Formula & Case & Functional & Remark & Surface-normal component of the infrared intensity per cell [km/mol] \\
\hline
SiO$_2$(101) (α-cristobalite, 4.9 single silanols/nm²) & band of the bend of OH bonded to Si (mixed with the Si-O stretch of OH bonded to Si; motion of the slab's own bonds; the lower in wavenumber of 2 such; 3 modes per cell) at the reacting site after the step B-O-H* + HfCl4 → B-O-HfCl3* + HCl (earlier: BCl3 binds at O-H and loses Cl as HCl, then H2O replaces the grafted group's Cl with OH, releasing HCl (twice)), 1.6 nm² surface cell & r2SCAN+rVV10 & not checked against measurements; the product may have lower forms & 230 \\